CaRh2IrC (P4/mmm); r2SCAN; bulk modulus 197 GPa
HfTiPd₆ (P4/mmm, No. 123); r2SCAN; bulk modulus 195 GPa
AgP₃O₈ (C2/m, No. 12); r2SCAN; bulk modulus 26.3 GPa
Sr₆PdCu (R3̄, No. 148); r2SCAN; bulk modulus 16.9 GPa
SbO(PO₄) (P2₁2₁2₁, No. 19); r2SCAN; bulk modulus 76.9 GPa
SrW₄O₁₂ (Im3̄m, No. 229); r2SCAN+U; bulk modulus 244 GPa
YbBr2 (Pnnm); r2SCAN+rVV10; bulk modulus 26.9 GPa
La₄ScIn₃ (I4/mmm, No. 139); r2SCAN; bulk modulus 34.0 GPa